DFT results

Q: What does HISS+SOC give for K2GaScO4 (P2/m)?
A: The bulk elastic modulus is 123 GPa.

Q: What does r²SCAN give for BaN2 (I4/mmm)?
A: The bulk elastic modulus is 64 GPa.